Computed values

Formula	Space group	Case	Method	Work function φ [eV]
BaRu2O8	C2/m	(11-1) surface	r²SCAN	6.1